DFT results

Calculations on KScPo2 (P63/mmc) with r2SCAN meta-GGA yield a V/N of 35.3 A^3/atom.